Computed values

* Sr15Cu8SnIr8O48 (P1): r2SCAN+U shear elastic modulus 49 GPa, elastic modulus 131 GPa
* MgCoGa (Imma): r²SCAN compression modulus 104 GPa
* ZnTi8Sn7F48 (Fm-3m): PBE0 net magnetization 0.0 μB/atom
* ilmenite NaBiO3(0001) slab: r2SCAN+rVV10 semilocal electron affinity χ = E_vac − E_C 4.37 eV, ionization energy (IE) calculated with a semilocal XC functional 6.08 eV
* ZnBeSi2N4 (Pc), spin-unpolarized: r²SCAN cell volume per atom 9 A^3/atom
* IrAl2(101) slab (Pnma): r²SCAN specific surface energy 1.7 J/m²
* Ta3Te (P4/nmm): rev-vdW-DF2 cell volume per atom 21 A^3/atom
* Bi8S3 (R-3m): r2SCAN+rVV10 formation energy per atom -0.2 eV per atom
* D022 TaPd3 (I4/mmm), neutral Pd vacancy, Pd-rich: LDA defect formation energy 2.2 eV
* Hg4BeSe5(210) slab (I-4): HSE06, as a correction to r2SCAN+rVV10 HSE06 ionization potential 5.86 eV, electron affinity (EA) from the HSE06 hybrid functional 5.25 eV
* Pd14AgSb (P4/mmm): r²SCAN formation energy per atom -0.1 eV per atom
* Ba2CdAs2 (Cmc21): HSE06 calculated E_g^dir 1.10 eV, calculated band gap including spin-orbit coupling 1.05 eV
* Cd2Ti3O8(11-21) slab (P63mc): r²SCAN specific surface energy 1.0 J/m²
* Cs12Pb11CrBr24Cl12 (P-1): r²SCAN (remark: the magnetic order is undecided) largest site-resolved magnetic moment 3.48 Bohr magnetons, net magnetization 0.02 T, energy gain of the FM state over the most stable alternative spin configuration 0.0 meV per magnetic atom
* Ba2AuZn3 (Fmmm): r²SCAN cell volume per atom 28 A^3/atom
* La4Ti3O12 (R-3): a search for hops corrected in HSE06 (with a learned potential, which alone relaxed some or all structures) (remark: here with no correction for the supercell's size) HSE06 migration energy for vacancy-mediated O diffusion along the most favorable pathway 0.56 eV